Simulation summary

With HISS, we obtain for an N vacancy near the interface of pseudomorphic Al<sub>0.25</sub>Ga<sub>0.75</sub>N on GaN(0001) (6.0 Å deep in Al<sub>0.25</sub>Ga<sub>0.75</sub>N, from interface 1 (Ga-polar (0001) GaN against Al<sub>0.25</sub>Ga<sub>0.75</sub>N), coordinated by 1 Al and 3 Ga) (remark: one site in one model; shallow levels aren't counted) an energetically favoured charge state with E<sub>F</sub> at the top of the GaN valence band of 3 e and a favored charge state under n-type-limit conditions, E<sub>F</sub> = E<sub>C</sub> of GaN of -1 e. With HSE06, we obtain for interstitial H near the interface of SiO2 on the polar faces of GaN (4.8 Å into the GaN from interface 2, the N face, (000-1), of GaN against SiO2, bonded to 1 N at charge +1, bonded to 3 Ga at charge -1) (remark: one site in one model; shallow levels aren't counted) an energetically favoured charge state with E<sub>F</sub> at the top of the GaN valence band of 1 e and a favored charge state under n-type-limit conditions, E<sub>F</sub> = E<sub>C</sub> of GaN of -1 e. With TASK, we obtain for oxygen vacancy near the interface of (0001)-oriented GaN with Al<sub>2</sub>O<sub>3</sub> (4.8 Å from the Ga-face GaN (0001) interface (interface 1) into the amorphous Al<sub>2</sub>O<sub>3</sub>, bonded to 3 Al) (remark: one site in one model; shallow levels aren't counted; a lower structure may be missing) an energetically favoured charge state with E<sub>F</sub> at the top of the GaN valence band of 2 e and a favored charge state under n-type-limit conditions, E<sub>F</sub> = E<sub>C</sub> of GaN of 0.00 e. With TASK, we obtain for an N vacancy near the Si<sub>3</sub>N<sub>4</sub>/GaN interface, polar faces of GaN (5.5 Å from the Ga-face GaN (0001) interface (interface 1) into the amorphous Si<sub>3</sub>N<sub>4</sub>, bonded to 3 Si) (remark: one site in one model; shallow levels aren't counted; includes a wider rearrangement of the stack; the defect moves or rebonds away from this site) an energetically favoured charge state with E<sub>F</sub> at the top of the GaN valence band of 1 e and a favored charge state under n-type-limit conditions, E<sub>F</sub> = E<sub>C</sub> of GaN of -1 e. With r²SCAN, we obtain for interstitial H near the Al<sub>2</sub>SiO<sub>5</sub>/GaN(0001) interface (5.1 Å into the GaN from interface 2, the N face, (000-1), of GaN against Al2SiO5, bonded to 1 Ga + 1 N at charge +1, bonded to 3 Ga at charge -1) (remark: one site in one model; shallow levels aren't counted) an energetically favoured charge state with E<sub>F</sub> at the top of the GaN valence band of 1 e and a favored charge state under n-type-limit conditions, E<sub>F</sub> = E<sub>C</sub> of GaN of -1 e.